First-principles data

When ZnAgCa(001) surface (C2/m, #12) (10.6 Å thick) is calculated with optB88-vdW, the density of states within about 0.2 eV of the Fermi level is 0.573 states/eV per atom.

When delta′-Ti2N(110) surface (I41/amd, #141) (7.3 Å thick) is calculated with PBE, the density of states within about 0.2 eV of the Fermi level is 0.874 states/eV per atom.

We ran PBE on Cd3Sc (P63/mmc, #194) and found that its density of states within about 0.2 eV of the Fermi level is 0.625 states/eV per atom.

We ran RPBE on a (100)-oriented film of NiSi (with a thickness of about 10 Å) and found that its density of states within about 0.2 eV of the Fermi level is 0.425 states/eV per atom.

When ReMo2(001) surface (Fmmm, #69) (6.6 Å thick) is calculated with LDA, the density of states within about 0.2 eV of the Fermi level is 1.232 states/eV per atom.

When L10 NiPd is calculated with PBEsol, the density of states within about 0.2 eV of the Fermi level is 1.620 states/eV per atom, the mean Fermi velocity is 2.892 10⁵ m/s, the spin polarisation near the Fermi level is -72.72 %, the shear modulus (Hill average) is 81.64 GPa, the Young's modulus (Hill average) is 216.7 GPa and the elastic constant C11 is 319.9 GPa.

When the (010) surface of TaWGe2Si2 (Amm2) (9.3 Å film) is calculated with PBEsol, the density of states within about 0.2 eV of the Fermi level is 0.575 states/eV per atom.

We ran PBE on ordered Hf0.5Zr0.5N(110) surface (P4/mmm, #123) (6.8 Å thick) and found that its density of states within about 0.2 eV of the Fermi level is 0.340 states/eV per atom.

We ran optB88-vdW on the (11-20) surface of NbSiC2 (R3m) (4.8 Å film) and found that its density of states within about 0.2 eV of the Fermi level is 0.265 states/eV per atom.

When ZrHfCN(11-20) surface (R3m, #160) (4.9 Å thick) is calculated with vdW-DF, the density of states within about 0.2 eV of the Fermi level is 0.406 states/eV per atom.

When FeSi-type BeAu(001) surface (7.0 Å thick) is calculated with PBEsol, the density of states within about 0.2 eV of the Fermi level is 0.315 states/eV per atom.

We ran rev-vdW-DF2 on a nanosheet of TiHf2Se6 (C2/m, #12) (thickness of 2 layers) and found that its density of states within about 0.2 eV of the Fermi level is 0.160 states/eV per atom.

When AgPAsI (Pmm2, #25) is calculated with r2SCAN, the density of states within about 0.2 eV of the Fermi level is 0.350 states/eV per atom and the mean Fermi velocity is 7.400 10⁵ m/s.

We ran PBEsol on Al4Ni3 (C2/m, #12) and found that its density of states within about 0.2 eV of the Fermi level is 0.492 states/eV per atom.

When Si2CGe(11-20) surface (P3m1, #156) (5.2 Å thick) is calculated with r2SCAN, the density of states within about 0.2 eV of the Fermi level is 0.134 states/eV per atom.

We ran PBEsol on the (11-20) surface of WC-type NbN (P-6m2) (8.8 Å film) and found that its density of states within about 0.2 eV of the Fermi level is 0.561 states/eV per atom.

When MoTiN2(10-10) surface (P-3m1, #164) (7.4 Å thick) is calculated with PBEsol, the density of states within about 0.2 eV of the Fermi level is 0.578 states/eV per atom.

When Nb2PdS3Se3 (Cm, #8) is calculated with rev-vdW-DF2, the density of states within about 0.2 eV of the Fermi level is 0.192 states/eV per atom.

We ran PBEsol on a nanosheet of 1T-PtSe2 (thickness of 3 layers) (remark: doubtful) and found that its density of states within about 0.2 eV of the Fermi level is 0.185 states/eV per atom.

We ran r2SCAN on Cu3Se2(100) surface (P-421m, #113) (12.8 Å thick) and found that its density of states within about 0.2 eV of the Fermi level is 0.724 states/eV per atom.

We ran PBE on NiFeB2(010) surface (Pmn21, #31) (5.1 Å thick) (remark: doubtful) and found that its density of states within about 0.2 eV of the Fermi level is 0.771 states/eV per atom.

We ran PBEsol on TiSi(010) surface (Cmmm, #65) (12.3 Å thick) and found that its density of states within about 0.2 eV of the Fermi level is 0.701 states/eV per atom.

When LiC6(10-10) surface (P6/mmm, #191) (11.2 Å thick) is calculated with r2SCAN, the density of states within about 0.2 eV of the Fermi level is 0.255 states/eV per atom.

We ran r2SCAN on VNb3N4(11-20) surface (P-6m2, #187) (7.3 Å thick) and found that its density of states within about 0.2 eV of the Fermi level is 0.444 states/eV per atom.